Simulation summary

r²SCAN+rVV10 predicts that KPrI6 in P2/m has a volume of 45.0 Å³/atom.
r2SCAN meta-GGA gives hexagonal Ir2RhB3 in P6_3/mmc a volume of 10.3 Å³/atom.